Computed values

alpha-quartz SiO2 in P3221, C on O's site next to C on Si's site, charge +2, C1 symmetry, local vibrational mode: the highest of 4; DFT-r2SCAN; fractional contribution of one of the defect's two carbon atoms to the kinetic energy of the mode: 0.66; fraction of the mode's kinetic energy on an O atom 1.26 Å from the defect's C (larger fraction of 2 such atoms): 0.17; fractional contribution to the mode's kinetic energy from the smaller contributor of 2 oxygen atoms 1.26 Å from the defect's carbon: 0.14; inclination to the c axis of the motion of one atom of the defect's carbon pair: 78 degrees
diamond cubic silicon, N interstitial (N_i), charge -1, C2 symmetry, local vibrational mode: the 2nd highest of 2; DFT-r2SCAN; greater of the fractional contributions to the mode kinetic energy from the 2 Si neighbours 1.64 Å away from the N of the defect: 0.40; fraction of the mode's kinetic energy on a Si atom 1.64 Å from the defect's N atom (smaller fraction of 2 such atoms): 0.40; fractional contribution of the defect's nitrogen atom to the kinetic energy of the mode: 0.18